Computed values

a free-standing (001) film of 8 cation layers cut from α-PbO2-type (Pbcn) GeO2, indexed on a 4.3 × 5.3 × 4.8 Å cell, bare | one-shot HSE06 on r2SCAN+rVV10 orbitals and geometries (remark: not checked against measurements; the k-mesh can miss a band edge) | bulk-referenced electron affinity (average of the two surfaces) 5.99 eV
a free-standing (0001) film of 8 cation layers cut from hexagonal (P-3m1) La2O3, indexed on a 3.9 × 3.9 × 6.1 Å cell, bare | r2SCAN+rVV10 (remark: not checked against measurements; the k-mesh can miss a band edge) | bulk-referenced electron affinity (average of the two surfaces) 1.41 eV
substrate-free HfO2 film with a thickness of 2 cation layers, cut parallel to the (010) plane of the polar Pca21 crystal, polar c axis, 2 O replaced with F (2 F per O) on each face of a 26 Å² surface cell | HSE06 on r2SCAN+rVV10 geometries (remark: not checked against measurements; it may have no barrier to the lower form; only metastable; the k-mesh can miss a band edge) | bulk-referenced electron affinity (average of the two surfaces) 4.76 eV
a free-standing (010) film of 5 cation layers cut from monoclinic (P21/c) ZrO2, bare | HSE06 on r2SCAN+rVV10 geometries (remark: not checked against measurements; the k-mesh can miss a band edge) | bulk-referenced electron affinity (average of the two surfaces) 3.59 eV